First-principles data

SiH3SiHSiH3 adsorbed on Si-terminated tetragonal MoSi2(112) precovered with 3.6 (Cp) per nm², 1.65 nm² cell / rev-vdW-DF2 (remark: the layer rearranges into a higher form than its reference, and a lower one may exist; the search may have missed a lower arrangement of the layer) / net Bader charge of the adsorbate -0.05 e / work function shift upon adsorption 0.05 eV / highest adsorbate normal-mode frequency (harmonic approximation) 2171 cm⁻¹
cadmium(II) telluride (CdTe), C substituting for Cd (C_Cd), best-case growth conditions for incorporation, μ_C = 0 eV and μ_Cd = -1.03 eV with the elemental standard states as zero / r2SCAN+rVV10 with HSE06 band edges (remark: not checked against measurements) / E_form at the VBM (q = +2) 4.20 eV / E_form at the VBM (q = +1) 4.44 eV / E_form at the VBM (q = 0) 5.00 eV / E_form at the VBM (q = -1) 6.74 eV / E_form at the VBM (q = -2) 9.00 eV / formation energy for E_F in the middle of the band gap 5.00 eV
Zn/Sn co-substituted wurtzite GaN with cation-site fractions of 25% Zn and 25% Sn, stress-free, Ga24Zn12Sn12N48 SQS supercell, one configuration, monodomain / r2SCAN+rVV10 (remark: not checked against measurements; the gap is narrow, which makes responses unsure) / piezoelectric stress coefficient e33 1.03 C m⁻² / piezoelectric stress coefficient e31 -0.50 C m⁻² / piezoelectric stress coefficient e15 -0.36 C m⁻² / piezoelectric stress constant e31,f of a clamped thin film -0.81 C m⁻²
the reaction AlH(N(CH3)3)* → AlH* + N(CH3)3* on Al-terminated Ni2Al3(10-11) / RPBE//rev-vdW-DF2 / reaction barrier measured from the adsorbed reactant 0.60 eV
H interstitial in amorphous In-W-Zn-O (In:W:Zn = 3:1:2), independent structural model 6 with 155 atoms / HSE06 + transition-state theory with r2SCAN prefactors (remark: a learned potential made the glass; the activation energy is too high, to judge by measurements on In-Ga-Zn oxides) / E_a of defect diffusion in charge state +1, 100–400 °C 1.16 eV / base-10 logarithm of the diffusivity prefactor D_0 in cm²/s in the +1 charge state, 100–400 °C -1.3
Si(111):Cl (1 Cl per top Si) after Cl → F exchange at 7.8 sites/nm², recoil ejection of F from the surface, F knocked outward at 0° to the surface normal, no atom higher, 1 F-Si bond to the substrate, 1.15 nm² supercell at 0 K / r²SCAN (remark: Bader's method divides the host's own bonds unreliably) / avg. Bader charge (bonded Si neighbors, pre-kick) 0.78 e
hydroxylated α-Al2O3(0001), with 15.3 bridging OH per nm², reaction O-H* + Zr(MeCp)2Me(OMe) → O-Zr(MeCp)2(OMe)* + CH4 (first ligand exchange), 1.37 nm² cell / rev-vdW-DF2//r2SCAN+rVV10 (remark: r2SCAN+rVV10 missed its lab check on barriers; a higher saddle may lie on the way; a lower path may exist; crowded by its periodic images) / activation energy E_a measured from the adsorbed state 1.63 eV / ΔE_TS (vs. separated reactants) 0.74 eV / activation barrier for the reverse reaction, starting from the adsorbed products 2.65 eV / overall barrier for reaction and desorption, taken as the largest uphill energy difference from any earlier to any later state 1.63 eV
amorphous In-Ga-Zn oxide (In:Ga:Zn = 1:1:2), O atom (bonded to 2 In and 1 Zn; 3.62 Å from the defect) at an O vacancy (charge 0; the missing O was bonded to 1 In and 2 Zn; nearest metals Zn at 1.6 Å, Zn at 1.6 Å, In at 2.1 Å, Zn at 2.8 Å and In at 3.0 Å) / LAK on r2SCAN geometries (remark: such values missed their lab check; a learned potential made the glass) / ¹⁷O quadrupolar coupling constant C_Q 3.26 MHz
anatase titanium(IV) oxide, Mn substituting for Ti (Mn_Ti), charge 0, spin 3/2, about D2d symmetry, nucleus: O with 1 Mn at 1.90 Å and 2 Ti at 1.93 to 1.99 Å, 1.9 Å from the atom with the most spin, mean of 4 alike / HSE / ¹⁷O isotropic hyperfine coupling constant 0.82 MHz / anisotropic ¹⁷O hyperfine coupling constant b (A∥ = a + 2b) 2.76 MHz / ¹⁷O C_Q -3.95 MHz / EFG asymmetry parameter η 0.33 / net spin within the atom's Voronoi cell 0.008 electrons / s-orbital spin population in the atom's PAW sphere -0.001 electrons
Al(C2H5)3* → Al(C2H5)2* + C2H5* on N(CH3)2-precovered (3.4 nm⁻²) Al/Sc-terminated Al3Sc(111), in-plane cell area 1.16 nm² / rev-vdW-DF2 (remark: this method missed its lab check on clean surfaces' barriers; the layer rearranges into a higher form than its reference, and a lower one may exist; any barrier to entering the layer is left out) / transition-state energy relative to the gas-phase reactant 0.20 eV
α-gallium sesquioxide (R-3c, rhombohedral), Mn substituting for Ga (Mn_Ga), charge state +1, 3 unpaired electrons, free-carrier scattering neglected, defect concentration 1 × 10²⁰ cm⁻³ / HSE06 (partly with r2SCAN force constants) + T-matrix and Boltzmann transport (remark: the same calculation in r2SCAN missed its lab check on dopants that give free carriers; the defect's scattering is probably a little low; leaves out scattering by the defect's spin or reorientation) / mode-averaged phonon-defect scattering rate at ν = 1.5 THz 0.36 ns⁻¹ / mode-averaged phonon-defect scattering rate at ν = 2 THz 1.4 ns⁻¹ / mode-averaged phonon-defect scattering rate at ν = 3 THz 12 ns⁻¹ / mode-averaged phonon-defect scattering rate at ν = 4 THz 39 ns⁻¹ / mode-averaged phonon-defect scattering rate at ν = 6 THz 33 ns⁻¹ / mode-averaged phonon-defect scattering rate at ν = 8 THz 58 ns⁻¹
rocksalt lead monoselenide, Y substituting for Pb (Y_Pb) / r2SCAN+rVV10 / Q_Bader(Y), q = +1 1.95 e
RuH2(PF3)* → RuH2* + PF3* on Al/Ru-terminated RuAl(110) / harmonic transition-state theory on optB88-vdW//rev-vdW-DF2 (remark: the same calculation in rev-vdW-DF2 missed its lab check on barriers; the saddle has no imaginary mode on a rigid slab) / common logarithm of the rate constant of the back reaction in s⁻¹ per site, at 300 °C and unit coverages 11.0
pristine surface of amorphous InGaZnO4, C atom (bonded to 3 H and C; one of 3 alike) of intact adsorbed dicobalt hexacarbonyl tert-butylacetylene, surface coverage 0.86 nm⁻² / PBEsol ΔSCF on r2SCAN+rVV10 geometries (remark: not checked against measurements; one small patch, and a learned potential made the glass) / core-level C 1s binding-energy shift (relative to C bonded to 3 H and C in gaseous CCTBA) -0.30 eV
Al-doped ferroelectric ZrO2 (Pca21, 6.25% cation substitution, 1.56% of O sites vacant for charge compensation) with dopants filling adjacent (001) cation planes one after another, Zr30Al2O63 supercell, zero stress / LDA (remark: not checked against measurements) / mean optical dielectric constant 5.36
α-quartz SiO2(10-10) with 7.6 vicinal silanols per nm², after adsorbing 6.1 HCl per nm², removal of one surface atom as H2O(g), surface area of 1.31 nm² per cell / RPBE//r2SCAN+rVV10 (remark: not checked against measurements; an upper bound) / ΔE_removal at the most favorable site found, with any ligands drawn from the surface 0.46 eV